Simulation summary

1. YSc2N3 (No. 63), oxygen substituting for nitrogen (O(N)) (next to 5 Sc and 1 Y), 1 in 12: SevenNet-l3i5 (machine-learned potential) substitutional energy -3.12 eV
2. TaNO (100) (No. 12), 18.6 Å film: HSE06@PBE E_vac − E_CBM 4.00 eV
3. Sn3S4Se2 (C2/m): HSE06@PBE calculated direct gap E_g,dir 1.717 eV
4. BiSb3S6 (No. 8): PET-OMAD-S+D3(BJ) (machine-learned potential) (remark: doubtful: it relaxed to a cell whose proportions differ from the given one's by over 8%) bulk modulus 38 GPa
5. HfZr2N3 (No. 71): PET-OMat-S (machine-learned potential) wavenumber of the lowest-lying optical phonon at the Brillouin zone centre (negative if imaginary) 123.7 cm⁻¹
6. wurtzite AlAs (P63mc), (10-10) surface, 13.9 Å film: HSE03 E_vac − E_CBM 3.72 eV [experiment: AlAs (F-43m): electron affinity 3.5 eV (300 K)]
7. diamond (C), (111) face, 22.6 Å film, hydrogen-capped: HSE06@PBE E_vac − E_CBM 0.73 eV
8. 1T-PtSe2, sheet, 1 layer: rev-vdW-DF2 energy of cleavage 0.38 J m⁻²
9. LiPd2Sb (110) (No. 225), 9.0 Å film: MACE-MPA-0 (machine-learned potential) surface formation energy 0.67 J m⁻²
10. In3GaTe2Se2 (No. 8): PET-OMat-S+D3(BJ) (machine-learned potential) wavenumber of the lowest-lying optical phonon at the Brillouin zone centre (negative if imaginary) 36.54 cm⁻¹
11. full-Heusler MnRh2Ge (110), 8.5 Å film: PBE magnetic moment 1.07 μ_B/atom
12. AuGaS2 (No. 160), sheet, 1 layer: PET-OMat-S (machine-learned potential) (remark: doubtful: it includes the strain energy of another functional's geometry) enthalpy of formation -0.25 eV atom⁻¹
13. KNi2Se2 (100) (No. 139), 5.8 Å film: r2SCAN (remark: doubtful: it includes the strain energy of another functional's geometry) surface formation energy 0.50 J m⁻²
14. 3R-NbS2 (No. 160), sheet, 1 layer: rVV10 N(E) within ~0.2 eV of E_F 0.982 states/eV per atom
15. FeB-type LaSi (010), 7.9 Å film: LDA (remark: doubtful: it includes the strain energy of another functional's geometry) surface formation energy 1.12 J m⁻²
16. FeSn2 (I4/mcm), (101) surface, 6.1 Å film: PBEsol (remark: not the ground state) N(E) within ~0.2 eV of E_F 0.813 states/eV per atom, near-E_F spin polarization -34.91 %, max. atomic spin moment m_s 2.082 Bohr magnetons
17. Mo2STe3 (No. 26), sheet, 1 layer: HSE06@PBE (remark: doubtful) IP 4.88 eV
18. Fe8S4TeSe3, sheet: PBEsol electron work function 4.83 eV
19. wurtzite AlP (No. 186), germanium substituting for phosphorus (Ge(P)), 1 in 18: LDA (remark: doubtful) net μ_spin per cell 0.487 Bohr magnetons, max. atomic spin moment m_s 0.096 Bohr magnetons
20. K4SnTe4 (No. 215): PBE calculated largest gap near E_F 0.882 eV, calculated HOMO-LUMO gap 0.882 eV
21. HfSnS3Se (No. 8), sheet, 1 layer: vdW-DF-cx (remark: doubtful: it includes the strain energy of another functional's geometry) enthalpy of formation -0.94 eV atom⁻¹
22. ZrTiC2 (11-20) (No. 166), 9.6 Å film: PBEsol mean distance to the closest neighbouring atom 2.119 angstrom, film thickness (nucleus to nucleus) 7.883 angstrom, shortest interatomic distance 2.030 angstrom
23. GaBNP (No. 187), sulfur substituting for nitrogen (S(N)), 1 in 9: PBE+D3(BJ) a-axis lattice constant 3.220 angstrom, lattice constant c 6.531 angstrom, average distance from the impurity site to the 3 nearest atoms 2.231 angstrom, ΔV_atom/V_atom -1.503 %
24. Rb2Au2ICl5 (P1): PET-OMat-S+D3(BJ) (machine-learned potential) cell volume per atom 31.1 Å3/atom